Computed values

When a platinum-for-rhodium substitution (PtRh) in Nb<sub>6</sub>WRh (space group I4/mmm) (on 1 of 4 sublattice sites) is calculated with r²SCAN, the DOS within ~0.4 eV of E<sub>F</sub> is 0.747 states/eV per atom.